formula & case & method & remark & result \\
\hline
α-cristobalite SiO2(101) with 4.9 single silanols per nm² & O atom (bonded to C and Zr; one of 4 alike) of intact adsorbed Zr(OiPr)4, coverage 0.61 per nm² & r2SCAN on r2SCAN+rVV10 geometries & at best metastable, as a reacted form is lower & O Bader charge (ground state) -1.23 e; Q_Bader of O (final state, incl. core-hole charge) -0.72 e; adsorbate's uptake of Bader electrons in response to core ionisation (overstates the charge transfer) 0.07; spread of the O 1s initial-state shifts across like atoms (highest minus lowest) 0.31 eV \\
reaction Al(hfac)* → Al* + hfac* on Al-terminated θ-CuAl2(001) precovered with 8.2 F per nm² & 1.83 nm² cell, hfac: hexafluoroacetylacetonate & optB88-vdW//rev-vdW-DF2 & the same calculation in rev-vdW-DF2 missed its lab check on clean surfaces' barriers; the barrier may be too high, as the path starts above the reactants' lowest state; the surface itself rearranges; the layer rearranges into a higher form than its reference, and a lower one may exist; may include a further rebuilding of the surface; the clean surface's cell may differ in width; it binds differently on the clean surface & ΔE_TS relative to the clean surface (gas-phase reference for both) 1.63 eV \\
a-Ga-Zn-O (cation ratio Ga:Zn = 1:1) & O atom (bonded to 2 Ga and 1 Zn; 2.84 Å from the defect) at an O vacancy (charge 0; the missing O was bonded to 2 Ga and 1 Zn; nearest metals Ga at 1.5 Å, Ga at 1.6 Å, Zn at 2.3 Å, Zn at 3.3 Å and Ga at 3.6 Å) & HSE06 on r2SCAN geometries & such values missed their lab check; a learned potential made the glass & C_Q(¹⁷O) 4.17 MHz \\
hydroxylated monoclinic HfO2(-111) surface (2.3 terminal OH/nm², 2.3 bridging OH/nm²) & N atom (bonded to 2 C and Si, and to Hf of the surface; one of 2 alike) of intact adsorbed SiH2(NEt2)2, adsorbed at an areal density of 0.57/nm² & HSE06 ΔSCF on r2SCAN+rVV10 geometries & its lab check passed, but had no case like this & N 1s core-level binding energy (CLBE, from the surface's pre-adsorption vacuum level, aligned to one measured peak) 402.90 eV \\